Calculations on Ag at the Σ7 (321)[-111] symmetric tilt grain boundary in fcc Ir (1.21 solute atoms per nm²) with r²SCAN (remark: this method missed its lab check) yield a minimum segregation energy over all sites, relative to the most stable bulk Ir site (negative if bound) of -0.41 eV.
With r2SCAN+rVV10, we obtain for the reaction N-H* + In(NMe2)3 → N-In(NMe2)2* + HNMe2 (first ligand exchange) on β-Si3N4(0001) functionalized with 6.0 NH2 and 6.0 NH per square nanometer (periodic cell with a 1.50 nm² cross section) a d(In–N) of the new bond in the product of 2.10 Å.